DFT results

HSEsol predicts that a neutral vacancy on the cobalt sublattice in Co1 Ru5 W2 [Amm2] (32-site supercell) has an average DOS within approximately ±0.4 eV of the Fermi level of 0.594 states/eV per atom.

HSE gives Ba3 O9 Sc1 Ti2 [P-3m1] an average DOS within approximately ±0.4 eV of the Fermi level of 0.239 states/eV per atom, a spin polarization near the Fermi level of -84.68 % and a largest local magnetic moment (spin contribution) of 0.235 Bohr magnetons.

r2SCAN+rVV10 predicts that Zr2MoFe3 [R-3m] has an average DOS within approximately ±0.4 eV of the Fermi level of 0.709 states/eV per atom and a largest local magnetic moment (spin contribution) of 2.517 Bohr magnetons.

r2SCAN+D3(BJ) gives a neutral S vacancy (site 6 of 10) in TaMo4S10 [Cm] (30-atom cell) an average DOS within approximately ±0.4 eV of the Fermi level of 0.245 states/eV per atom.

HSE gives a neutral Pt vacancy (site 2 of 4) in Y2TaPt9 [P4/mmm] (24-atom cell) an average DOS within approximately ±0.4 eV of the Fermi level of 0.286 states/eV per atom.

HSE predicts that iridium replacing iron (next to 8 Fe) in gupeiite (triiron silicide) (sublattice concentration 1/24) (remark: doubtful: the cell isn't fully relaxed) has an average DOS within approximately ±0.4 eV of the Fermi level of 0.375 states/eV per atom, a spin polarization near the Fermi level of -47.73 %, a net spin magnetic moment per cell of 61.78 Bohr magnetons and a largest local magnetic moment (spin contribution) of 3.087 Bohr magnetons.

r²SCAN gives Hf1 Mo2 N4 Ti1 [C2/m] an average DOS within approximately ±0.4 eV of the Fermi level of 0.395 states/eV per atom.

MS-PBEl gives Ge1 In1 Zr4 [P4/mcc] an average DOS within approximately ±0.4 eV of the Fermi level of 0.902 states/eV per atom.

GGA-PBEsol gives fluorine replacing oxygen (next to 3 Co and 1 Zn) in Co1 O2 Zn1 [Pc] (sublattice concentration 1/16) an average DOS within approximately ±0.4 eV of the Fermi level of 0.479 states/eV per atom, a net spin magnetic moment per cell of 0.047 Bohr magnetons and a largest local magnetic moment (spin contribution) of 2.153 Bohr magnetons.

r²SCAN gives Ag substituting for Ir (13-fold site) in HfIr5Al4 [P4/mmm] (1 in 20) an average DOS within approximately ±0.4 eV of the Fermi level of 0.205 states/eV per atom.

GGA-PBEsol predicts that manganese replacing copper (site 6 of 7) in Cu7 Ni5 [P3m1] (14.3% Mn doping) has an average DOS within approximately ±0.4 eV of the Fermi level of 1.083 states/eV per atom, a spin polarization near the Fermi level of -28.70 %, a net spin magnetic moment per cell of 4.058 Bohr magnetons and a largest local magnetic moment (spin contribution) of 1.776 Bohr magnetons.

HISS gives C2 Hf1 N2 Zr3 [C2/m] an average DOS within approximately ±0.4 eV of the Fermi level of 0.219 states/eV per atom.

r²SCAN gives Rh3 Ti1 [Pmmn] an average DOS within approximately ±0.4 eV of the Fermi level of 0.938 states/eV per atom.

r2SCAN+rVV10 gives a neutral vacancy on the strontium sublattice in As1 Bi1 Sr1 [Cmcm] (30-site supercell) (remark: doubtful) an average DOS within approximately ±0.4 eV of the Fermi level of 0.366 states/eV per atom.

r²SCAN predicts that a neutral vacancy on the gallium sublattice (5-fold site) in Al4 Ca2 Cu1 Ga3 [P-4m2] (30-site supercell) has an average DOS within approximately ±0.4 eV of the Fermi level of 0.307 states/eV per atom.

LDA gives Mg1 Sc3 Se8 Y3 [R-3m] an average DOS within approximately ±0.4 eV of the Fermi level of 0.317 states/eV per atom.

r²SCAN predicts that carbon replacing nitrogen in Ge1 N1 Zr3 [Cmcm] (sublattice concentration 1/6) has an average DOS within approximately ±0.4 eV of the Fermi level of 0.449 states/eV per atom.

r2SCAN+SOC predicts that a neutral vacancy on the gold sublattice (site 1 of 2) in Ag1 Au6 Mg1 [P-6m2] (24-site supercell) has an average DOS within approximately ±0.4 eV of the Fermi level of 0.269 states/eV per atom.

r²SCAN predicts that a neutral vacancy on the titanium sublattice in Cu1 Ti3 [Pm-3n] (32-site supercell) has an average DOS within approximately ±0.4 eV of the Fermi level of 1.179 states/eV per atom.

r²SCAN gives palladium replacing copper in cupric oxide (CuO) [P4_2/mmc] (12.5% Pd doping) an average DOS within approximately ±0.4 eV of the Fermi level of 0.546 states/eV per atom.

HSE gives Au4Cu3 [I4/mmm] an average DOS within approximately ±0.4 eV of the Fermi level of 0.237 states/eV per atom.

HISS gives yttrium replacing uranium in B3 Re1 U1 [P6_3/mmc] (sublattice concentration 1/6) an average DOS within approximately ±0.4 eV of the Fermi level of 0.219 states/eV per atom.

HSE gives Fe1 Ga4 Ir1 Y2 [Amm2] (remark: not the ground state) an average DOS within approximately ±0.4 eV of the Fermi level of 0.367 states/eV per atom, a spin polarization near the Fermi level of -10.69 % and a largest local magnetic moment (spin contribution) of 3.090 Bohr magnetons.

r2SCAN+SOC predicts that neutral interstitial gallium in Cu4 Ga1 La2 Zn3 [P-4m2] (30-site supercell) has an average DOS within approximately ±0.4 eV of the Fermi level of 0.520 states/eV per atom.

optB88-vdW predicts that copper replacing silver in Ag1 Ni4 Zr1 [F-43m] (sublattice concentration 1/4) has an average DOS within approximately ±0.4 eV of the Fermi level of 0.746 states/eV per atom.

HSE gives neutral interstitial hydrogen in Hf1 Pd1 Sn1 [P6_3mc] (36-site supercell) an average DOS within approximately ±0.4 eV of the Fermi level of 0.174 states/eV per atom.

GGA-PBEsol gives a neutral Mo vacancy (site 2 of 2) in Ta3Mo2 [P4/mmm] (40-atom cell) an average DOS within approximately ±0.4 eV of the Fermi level of 0.885 states/eV per atom.

GGA-PBEsol gives iridium replacing aluminum (11-fold site) in Al3 Cu2 [P-3m1] (sublattice concentration 1/18) an average DOS within approximately ±0.4 eV of the Fermi level of 0.233 states/eV per atom.

r²SCAN predicts that Ca4MgAu [F-43m] has an average DOS within approximately ±0.4 eV of the Fermi level of 0.860 states/eV per atom.

r²SCAN predicts that chromium replacing niobium in A15 niobium-tin (sublattice concentration 1/24) has an average DOS within approximately ±0.4 eV of the Fermi level of 0.989 states/eV per atom, a spin polarization near the Fermi level of -10.33 %, a net spin magnetic moment per cell of 4.359 Bohr magnetons and a largest local magnetic moment (spin contribution) of 2.808 Bohr magnetons.

GGA-PBEsol gives tellurium replacing sulfur in S1 Sb1 Sc2 [R-3m] (sublattice concentration 1/7) an average DOS within approximately ±0.4 eV of the Fermi level of 0.446 states/eV per atom.

HSE predicts that Ag substituting for Au in Nb3Au2 [I4/mmm] (1 in 10) has an average DOS within approximately ±0.4 eV of the Fermi level of 0.497 states/eV per atom.